formula  system  method  remark  log10 of the equilibrium fractional coverage of the molecular (non-dissociated) precursor state at 250 °C, ignoring its reactions
non-crystalline SiO2 with 4.1 surface OH groups per square nanometer  tricarbonyl(trimethylenemethane)ruthenium adsorbed on a full inhibitor layer of 2,2,6,6-tetramethyl-3,5-heptanedione (enol) (bound by Hthd + OH* → C11H19O2* + H2O; 1.4 per nm²), surface cell area 1.45 nm², p = 10 Pa  transition-state theory on HSE06-D3(BJ)//r²SCAN+rVV10  not checked against measurements; one patch of a glass that a learned potential made; the reference layer relaxed to a lower form; the slab has a lower form; with estimated vibrations  -9.0
amorphous Si3N4 film surface with NH2 and NH site densities of 4.3 and 4.3 nm⁻², respectively  tetrakis(dimethylamido)titanium adsorbed, surface cell area 1.16 nm², p = 10 Pa  transition-state theory on r²SCAN+rVV10  not checked against measurements; one patch of a glass that a learned potential made; the slab has a lower form  -6.3
bare ruthenium(0001)  butanal adsorbed, surface cell area 1.01 nm², p = 10 Pa  transition-state theory on optB88-vdW//r²SCAN+rVV10  not checked against measurements  -1.6